First-principles data

LAK on r2SCAN geometries run on amorphous InGaZnO4 (cooled at 270 K/ps), O atom (bonded to 2 In, 1 Ga and 1 Zn at 1.83 to 2.23 Å), defect-free, quenched sample 6 (remark: such values missed their lab check; a learned potential made the glass; the sign means little, as η is near 1) finished: C_Q(¹⁷O) = 2.88 MHz
r2SCAN with semicore states run on amorphous Ga2O3, O atom (bonded to 3 Ga at 1.83 to 2.01 Å), quenched structure 2, no defects (remark: such values missed their lab check; a learned potential made the glass) finished: C_Q(¹⁷O) = 5.42 MHz
DFT-r2SCAN run on amorphous multicomponent oxide with In, Ga and Zn cations in a mole ratio of 4:1:1, O atom (bonded to 4 In at 2.14 to 2.34 Å), quenched structure 4, no defects (remark: such values missed their lab check; a learned potential made the glass) finished: C_Q(¹⁷O) = -2.51 MHz, electric-field-gradient (EFG) asymmetry η = 0.81
LAK on r2SCAN geometries run on amorphous In-Ga oxide (In:Ga = 1:1), O atom (bonded to 2 In and 1 Ga; 2.60 Å from the defect) at an O vacancy holding two H (charge 0; as two H on metals; the missing O was bonded to 1 In and 2 Ga; nearest metals Ga at 1.9 Å, Ga at 2.0 Å, In at 2.2 Å, In at 3.5 Å and Ga at 3.7 Å) (remark: such values missed their lab check; a learned potential made the glass) finished: C_Q(¹⁷O) = 4.77 MHz
HSE06 on r2SCAN geometries run on amorphous InZnO_x (In/Zn = 1/3), O atom (bonded to 1 In and 3 Zn at 1.96 to 2.13 Å) (the lower in coupling of 2 such), quenched structure 4, no defects (remark: such values missed their lab check; a learned potential made the glass) finished: C_Q(¹⁷O) = -3.80 MHz
HSE06 on r2SCAN geometries run on amorphous In-Ga oxide (In:Ga = 1:5), O atom (bonded to 3 Ga; 3.96 Å from the defect) at interstitial H (charge -1; as a hydroxyl; nearest metals Ga at 2.5 Å, In at 2.6 Å, Ga at 2.7 Å, Ga at 3.0 Å and Ga at 3.1 Å) (remark: such values missed their lab check; a learned potential made the glass; metals trap two of the electrons, and in HSE06 such forms are almost never as stable as charge +1) finished: C_Q(¹⁷O) = 6.93 MHz
HSE06 on r2SCAN geometries run on amorphous multicomponent oxide with In, Ga and Zn cations in a mole ratio of 2:1:2, O atom (bonded to 1 In, 1 Ga and 2 Zn; 3.55 Å from the defect) at interstitial H (charge -1; as a hydroxyl; nearest metals Ga at 2.5 Å, Ga at 2.6 Å, Zn at 2.7 Å, Zn at 2.7 Å and Zn at 3.0 Å) (remark: such values missed their lab check; a learned potential made the glass; it may ionize in a larger cell; metals trap two of the electrons, and in HSE06 such forms are almost never as stable as charge +1; includes a lasting rearrangement of the glass; the sign means little, as η is near 1) finished: C_Q(¹⁷O) = -2.22 MHz
r2SCAN with semicore states run on amorphous multicomponent oxide with In, Ga and Zn cations in a mole ratio of 1:3:6, O atom (bonded to 2 In and 2 Zn at 1.94 to 2.21 Å), quenched structure 1, no defects (remark: such values missed their lab check; a learned potential made the glass; the sign means little, as η is near 1) finished: C_Q(¹⁷O) = -1.50 MHz
DFT-r2SCAN run on amorphous In-Ga-Zn oxide (In:Ga:Zn = 4:2:3), O atom (bonded to 2 In and 1 Ga; 2.24 Å from the defect) at interstitial H (charge -1; as H on metal; nearest metals In at 1.8 Å, In at 2.0 Å, Ga at 2.1 Å, In at 2.6 Å and In at 3.5 Å) (remark: such values missed their lab check; a learned potential made the glass; usually not the lowest form at this charge) finished: C_Q(¹⁷O) = 5.86 MHz, electric-field-gradient (EFG) asymmetry η = 0.20
HSE06 on r2SCAN geometries run on amorphous In-Ga oxide (In:Ga = 1:2), O atom (bonded to 2 In and 1 Ga; 2.50 Å from the defect) at an O vacancy holding one H (charge -1; as H on metal; the missing O was bonded to 2 In and 1 Ga; nearest metals Ga at 1.5 Å, In at 2.0 Å, In at 2.4 Å, Ga at 3.0 Å and Ga at 3.4 Å) (remark: such values missed their lab check; a learned potential made the glass; metals trap two of the electrons, and in HSE06 such forms are almost never as stable as charge +1) finished: C_Q(¹⁷O) = 6.48 MHz
LAK on r2SCAN geometries run on amorphous In2O3, O atom (bonded to 4 In; 3.56 Å from the defect) at interstitial H (charge -1; as H on metal; nearest metals In at 1.8 Å, In at 2.0 Å, In at 2.8 Å, In at 3.2 Å and In at 3.3 Å) (remark: such values missed their lab check; a learned potential made the glass; usually not the lowest form at this charge; the sign means little, as η is near 1) finished: C_Q(¹⁷O) = 1.42 MHz
DFT-r2SCAN run on amorphous InGaO_x (In/Ga = 2/1), O atom (bonded to 1 In and 2 Ga at 1.89 to 2.15 Å), quenched structure 2, no defects (remark: such values missed their lab check; a learned potential made the glass) finished: C_Q(¹⁷O) = 4.33 MHz, electric-field-gradient (EFG) asymmetry η = 0.54